First-principles data

H/Si(111) with one H atop every surface Si atom, one impact of a neutral 25 eV Ar atom, impinging along the normal, aimed 0.1 Å from the highest Si, with the line 0.10 Å from an H atom 1.5 Å over the top and 0.10 Å from an Si atom in the top level, surface at 0 K, depths below the host's highest atom (above it negative) / r2SCAN molecular dynamics (remark: one trajectory, not a mean) / kinetic energy of the slab (at 1.2 fs) 0.00 eV / kinetic energy of the slab (at 7.1 fs) 0.00 eV / kinetic energy of the slab (at 13 fs) 0.04 eV / kinetic energy of the slab (at 19 fs) 0.45 eV / kinetic energy of the slab (at 22.3 fs) 2.29 eV / kinetic energy of the slab (at 26.4 fs) 9.26 eV
chlorinated monoclinic HfO₂(1̄11) with 2.3 terminal and 6.9 bridging Cl per nm², one impact of a neutral 15 eV Ar atom, incident along the normal, aimed at a point 0.1 Å from the highest atom, which is Cl, on a line that passes 0.07 Å from Cl 2.1 Å above the top and 0.70 Å from Hf 0.2 Å below the top, slab at 0 K, depths below the host's highest atom, negative above it / r2SCAN molecular dynamics (remark: the total energy wasn't well conserved; one trajectory, not a mean) / kinetic energy of the slab (at 1.3 fs) 0.00 eV / kinetic energy of the slab (at 8.9 fs) 0.00 eV / kinetic energy of the slab (at 16.6 fs) 0.03 eV / kinetic energy of the slab (at 26.1 fs) 1.68 eV / kinetic energy of the slab (at 29.8 fs) 4.05 eV / kinetic energy of the slab (at 64.9 fs) 9.69 eV
bare Cu(111) slab, one impact of a neutral 75 eV Ar atom, at normal incidence, aiming point 0.1 Å from the center of the largest gap between surface atoms, line of incidence 1.36 and 1.47 Å from two surface Cu atoms, substrate at 0 K, depths relative to the highest substrate atom, positive into the substrate / r2SCAN molecular dynamics (remark: one trajectory, not a mean) / kinetic energy of the slab (at 0.7 fs) 0.00 eV / kinetic energy of the slab (at 4.1 fs) 0.00 eV / kinetic energy of the slab (at 7.5 fs) 0.00 eV / kinetic energy of the slab (at 11 fs) 0.00 eV / kinetic energy of the slab (at 14.5 fs) 0.09 eV / kinetic energy of the slab (at 18.2 fs) 1.91 eV
bare Ru(0001) slab, one impact of a neutral 25 eV Kr atom, normal incidence, impact parameters 0.77 Å to top-layer Ru and 1.30 Å to Ru at depth 2.0 Å, slab at 0 K, depth measured from the topmost host atom, positive inward / r2SCAN molecular dynamics (remark: one trajectory, not a mean) / kinetic energy of the slab (at 219.3 fs) 7.35 eV / kinetic energy of the slab (at 556.2 fs) 5.87 eV
α-quartz SiO₂(0001) with 9.7 geminal silanols per nm² after substituting F for 9.7 OH per nm², one impact of a neutral 25 eV Ar atom, impinging along the normal, aimed 0.1 Å from the highest Si, with the line 0.91 Å from an F atom 1.3 Å over the top and 0.10 Å from an Si atom in the top level, surface at 0 K, depths below the host's highest atom (above it negative) / r2SCAN molecular dynamics (remark: the total energy wasn't well conserved; one trajectory, not a mean) / kinetic energy of the slab (at 1.2 fs) 0.00 eV / kinetic energy of the slab (at 7.1 fs) 0.00 eV / kinetic energy of the slab (at 13 fs) 0.05 eV / kinetic energy of the slab (at 20.4 fs) 3.02 eV / kinetic energy of the slab (at 29.8 fs) 11.34 eV / kinetic energy of the slab (at 44.2 fs) 11.70 eV
β-Si3N4(0001) with 6.0 NH2 and 6.0 NH per nm², after 6.0 exchanges per nm² of NH2 for F, one impact of a neutral 25 eV Ar atom, incident along the normal, on a line that passes 0.14 Å from H 0.7 Å above the top and 0.53 Å from N 0.2 Å below the top, slab at 0 K, depths below the host's highest atom, negative above it / r2SCAN molecular dynamics (remark: the total energy wasn't well conserved; one trajectory, not a mean) / kinetic energy of the slab (at 1.2 fs) 0.00 eV / kinetic energy of the slab (at 7.1 fs) 0.00 eV / kinetic energy of the slab (at 13 fs) 0.03 eV / kinetic energy of the slab (at 20 fs) 1.92 eV / kinetic energy of the slab (at 27.8 fs) 5.53 eV / kinetic energy of the slab (at 28.5 fs) 6.03 eV
bare W(110) slab, one impact of a neutral 25 eV Xe atom, normal incidence, impact parameters 0.87 Å to top-layer W and 0.84 Å to W at depth 2.1 Å, slab at 0 K, depth measured from the topmost host atom, positive inward / r2SCAN molecular dynamics (remark: one trajectory, not a mean) / kinetic energy of the slab (at 60.8 fs) 9.03 eV / kinetic energy of the slab (at 89 fs) 9.29 eV / kinetic energy of the slab (at 137.9 fs) 7.76 eV / kinetic energy of the slab (at 161.4 fs) 5.19 eV / kinetic energy of the slab (at 184.9 fs) 4.26 eV / kinetic energy of the slab (at 231.8 fs) 6.23 eV
clean MgO(100) surface, one impact of a neutral 25 eV Ar atom, incident along the normal, aimed at a point 0.1 Å from the highest Mg atom, on a line that passes 0.10 Å from Mg at the top and 0.09 Å from O 2.1 Å below the top, slab at 0 K, depths below the host's highest atom, negative above it / r2SCAN molecular dynamics (remark: the total energy wasn't well conserved; one trajectory, not a mean) / kinetic energy of the slab (at 61.1 fs) 8.39 eV / kinetic energy of the slab (at 83.2 fs) 9.50 eV / kinetic energy of the slab (at 100.2 fs) 10.00 eV / kinetic energy of the slab (at 115.2 fs) 9.83 eV / kinetic energy of the slab (at 130.1 fs) 9.84 eV / kinetic energy of the slab (at 145.1 fs) 9.21 eV
clean TiN(100) surface, one impact of a neutral 50 eV Ar atom, incident at 30° from the normal, on a line that passes 0.06 Å from N at the top and 1.98 Å from Ti 0.2 Å below the top, slab at 0 K, depths below the host's highest atom, negative above it / r2SCAN molecular dynamics (remark: one trajectory, not a mean) / kinetic energy of the slab (at 0.8 fs) 0.00 eV / kinetic energy of the slab (at 5 fs) 0.00 eV / kinetic energy of the slab (at 9.2 fs) 0.00 eV / kinetic energy of the slab (at 13.4 fs) 0.00 eV / kinetic energy of the slab (at 17.6 fs) 0.08 eV / kinetic energy of the slab (at 22.1 fs) 1.66 eV
bare Mo(110) slab, one impact of a neutral 25 eV H atom, normal incidence, impact parameters 0.87 Å to top-layer Mo and 0.84 Å to Mo at depth 2.1 Å, slab at 0 K, depth measured from the topmost host atom, positive inward / r2SCAN molecular dynamics (remark: one trajectory, not a mean; leaves out the loss to the electrons, which may be larger) / kinetic energy of the slab (at 5.6 fs) 0.15 eV / kinetic energy of the slab (at 6.5 fs) 0.16 eV / kinetic energy of the slab (at 17.6 fs) 0.70 eV / kinetic energy of the slab (at 30.5 fs) 1.64 eV / kinetic energy of the slab (at 43.9 fs) 1.71 eV / kinetic energy of the slab (at 56 fs) 1.22 eV
free monolayer of h-BN, one impact of a neutral 5 eV H atom, incident along the normal, on a line that passes 0.71 Å from B at the top and 0.73 Å from N at the top, slab at 0 K, depths below the host's highest atom, negative above it / r2SCAN molecular dynamics (remark: one trajectory, not a mean) / kinetic energy of the slab (at 14.2 fs) 0.64 eV / kinetic energy of the slab (at 16.7 fs) 0.48 eV / kinetic energy of the slab (at 19.1 fs) 0.62 eV / kinetic energy of the slab (at 60.9 fs) 0.76 eV